formula & symmetry & theory & remark & result \\
\hline
AcBi3S6 & P21/m & r²SCAN+rVV10 & - & formation enthalpy -0.99 eV per atom \\
FeGe2 & P42/mnm & r²SCAN & - & formation enthalpy 0.17 eV per atom \\
Y₂Ir₄ZnSi₃ & P4̄m2, tetragonal & r²SCAN & - & nearest-neighbour Ir–Si distance 2.34 Å; nearest-neighbour Ir–Zn distance 2.46 Å; nearest-neighbour Y–Ir distance 3.11 Å \\
Rb₃DyTm₂O₆ & C2/m, monoclinic & HSE06 & 4f levels left out & calculated E_g^dir 5.22 eV \\